* Ba4MnCuSi6 (space group #42): SevenNet-0 (machine-learned potential) (remark: not the ground state) incompressibility 45 GPa